α-cristobalite SiO₂(101) with a single-silanol density of 4.9 nm⁻², reaction In-O-H* + SiH3(NiPr2) → In-O-SiH3* + HNiPr2 (next cycle's ligand exchange; following O-H* + InMe3 → O-InMe2* + CH4 and then O-InMe2* + H2O → O-InMe(OH)* + CH4 and then O-InMe(OH)* + H2O → O-In(OH)2* + CH4; the grafted In is bonded to one O and one OH of the surface), A_cell = 1.63 nm²
functional: RPBE//r2SCAN+rVV10
remark: r2SCAN+rVV10 missed its lab check on barriers; a barrierless path may exist; a lower path may exist; other bonds change too; the starting surface has a lower form
reverse activation barrier E_a,r with respect to the adsorbed products: 1.57 eV
overall barrier for reaction and desorption, taken as the largest uphill energy difference from any earlier to any later state: 0.93 eV

free-standing HfO₂ slab (parent phase: monoclinic P21/c, orientation: (001), cation layers: 6), unpassivated slab, 2×1 in-plane supercell, 1 Y in place of Hf and 1 H interstitial per 53 Å², dopants mid-slab
functional: LDA on r2SCAN+rVV10 geometries
remark: not checked against measurements
E_sol (bixbyite Y₂O₃ and H₂O consumed, monoclinic HfO₂ released): -0.107 eV per Y
absolute change in vacuum-level offset upon doping: 0.24 eV

FeF₃(01-12) (5-fold-coordinated site), reaction Fe* + 3 F* → Fe vacancy + FeF3(g) at a top Fe atom (originally bonded to 5 F), 1.33 nm² slab cell
functional: r2SCAN+rVV10
remark: not checked against measurements
E_des of the etch product: 4.95 eV

fluorinated α-Al₂O₃ (0001) surface with an F coverage of 10.2 nm⁻², ligand transfer F* + BCl3 → Cl* + BFCl2, which hands Cl to a top Al atom (originally bonded to 2 O and 2 F; already with 1 Cl in place of as many F), 1.37 nm² slab cell
functional: RPBE//r2SCAN+rVV10
remark: not checked against measurements; the starting surface has a lower form
E_ads before reaction (negative = bound): 0.43 eV
E_rxn, isolated reactants to isolated products: 0.91 eV
E(adsorbed products) − E(separated reactants): 1.04 eV
desorption energy of the product molecule: -0.14 eV

niobium interstitial in amorphous Ru₈₀P₂₀, inserted into the largest voids, then relaxed, average over sites
functional: PBEsol on r2SCAN geometries
remark: not checked against measurements; a learned potential made the glass; other atoms move most in some hops
solution energy at the transition state of the lowest-barrier hop (bulk Nb reference): 1.18 eV

In-Ga-Zn oxide (amorphous, 4:2:3 metal atomic ratio), O atom (bonded to 2 In and 1 Ga; to 1 In, 1 Ga and 1 Zn without the defect; 3.29 Å from the defect) at an O vacancy (charge +2; the missing O was bonded to 1 In, 1 Ga and 1 Zn; nearest metals In at 2.3 Å, Zn at 2.7 Å, Zn at 2.7 Å, Ga at 3.2 Å and Ga at 3.4 Å)
functional: r2SCAN meta-GGA
remark: not checked against measurements; a learned potential made the glass; includes a lasting rearrangement of the glass; without the cell's charged background, about 0.2 eV higher per unit of positive charge; with the core hole its sign may differ
initial-state chemical shift of the O 1s binding energy from its mean in the defect-free film: 0.01 eV
initial-state O 1s core-level binding energy shift relative to the same atom in the defect-free structure: -0.24 eV

N replacing one Si atom near the interface of the Si₄O₅N₂/Si(001) stack after H addition, 7.3 Å from interface 1 on the Si side
functional: HSE06 hybrid DFT
remark: one site in one model; shallow levels aren't counted; the passivant doesn't stay bonded at the defect
thermodynamically stable charge state across the entire band gap of Si: 0.00 e

clean (0001) surface of ruthenium, band of the symmetric C-H stretch of CH3 bonded to Si (one mode per cell) at the reacting site after the step SiMe3* → SiMe2* + Me* (earlier: SiMe3(NMe2) dissociates at its bond to NMe2), 1.0 nm² per periodic cell
functional: DFT (PBEsol)
remark: the product may have lower forms
bond length averaged over the stretching bonds: 1.104 Å